First-principles data

## Mg4MoW3N8 (space group Imm2, No. 44)
DFT (LDA) results
remark: doubtful: it includes the strain energy of another functional's geometry
energy of mixing from MgMoN2 and MgWN2 in the P63/mmc structure: -1.715 meV/atom